FePd2SeS (Ima2) / HSE06 (remark: doubtful: it includes the strain energy of another functional's geometry) / E_mix (ref. FePd2Se2 and FePd2S2, both Ibam) 88.87 meV per atom
Fe2Pd4Se3S (Cm) / r2SCAN (remark: doubtful: it includes the strain energy of another functional's geometry) / E_mix (ref. FePd2Se2 and FePd2S2, both Ibam) 18.19 meV per atom
Fe2Pd4SeS3 (Cm) / r2SCAN (remark: doubtful: it includes the strain energy of another functional's geometry) / E_mix (ref. FePd2Se2 and FePd2S2, both Ibam) 7.541 meV per atom